compound & space group & case & functional & result \\
\hline
In2SiS5 & C2/m & no spin & r²SCAN+rVV10 & density 3.88 g cm⁻³; atomisation energy per atom 3.88 eV per atom \\
As4BiCd4Na & P2/m & - & r²SCAN+rVV10 & K0 52 GPa \\
Be3Bi2P4 & P-3m1 & - & r²SCAN+rVV10 & net magnetic moment μ 0.00 μB per atom \\
InNi2Pd4 & Cmmm & - & GGA-PBEsol & density 11.13 g cm⁻³; energy relative to competing phases 48 meV/atom; N(EF) 0.85 per eV per atom \\
Bi2NP & P1 & - & r²SCAN+rVV10 & volume per atom 24.5 Å^3/atom \\
Ni2Sb2Se5 & P21/m & - & r²SCAN+rVV10 & volume per atom 21.5 Å^3/atom \\
MnScTi2 & F-43m & - & r²SCAN & volume per atom 18.5 Å^3/atom \\
MnFe6 & P-6m2 & - & r²SCAN & maximum magnetic moment on an individual atom 3.56 Bohr magnetons; net magnetization 2.57 T; abs(P(EF)) 25 %; FM stabilisation energy against the most favourable competing order 24 meV per magnetic atom \\
Ca2CuN3Zn2 & C2/c & spin-restricted & r²SCAN & volume per atom 14.5 Å^3/atom \\
(20-21) C2Cr2GaNb surface & P63/mmc & - & r²SCAN & surface energy σ 2.03 J/m2 \\
Ni3Pd11Sb2 & C2/m & (001) surface & r²SCAN & surface energy σ 1.27 J/m2 \\
barium monoferrite (BaFe2S4) & I4/m & (100)-oriented surface & r²SCAN & surface energy σ 0.24 J/m2 \\
HfN4Si2 & Cc & - & r²SCAN & formation energy per atom -1.36 eV per atom \\
AsCuSeTh & P3m1 & - & r²SCAN & formation energy per atom -1.18 eV per atom \\
GeMnTe3 & C2/m & - & r²SCAN & formation energy per atom -0.27 eV per atom \\
Hf2N4Ti & Pnma & - & r²SCAN+rVV10 & volume per atom 10.6 Å^3/atom \\
CdCr2S3Se & Imm2 & - & HSE & net magnetic moment μ 0.86 μB per atom \\
Mg2N3Nb & Cc & - & DD-r²SCANH with spin-orbit coupling & smallest vertical gap relative to the band gap Eg, both from DD-r2SCANH 0.22 eV \\
ordered Zr0.5Ti0.5AsTe & Pmmm & - & r²SCAN+rVV10 & modulus of rigidity (G) 63 GPa; modulus of elasticity 150 GPa \\
CrReO4 & C2/m & - & r²SCAN+U & net magnetic moment μ 0.00 μB per atom \\
CTeO5 & P21/c & - & r²SCAN & density 3.28 g cm⁻³; energy relative to competing phases 43 meV/atom; atomisation energy per atom 4.52 eV per atom \\
BeCd6CoCr16S32 & Pmm2 & - & HSE & calculated band gap Eg 1.90 eV \\
FePt & Imma & double counting: fixed, kelvin: 600 & r²SCAN+DMFT at 600 K with a fixed double counting & percentage of magnetic-ion-derived states at the poorer edge of the DMFT gap Eg, reported as 0 if Eg is zero or set by a wide band 0.00 % \\
LiBe4In4Al5Si6N20 & Pc & - & HSE & net magnetic moment μ 0.00 μB per atom \\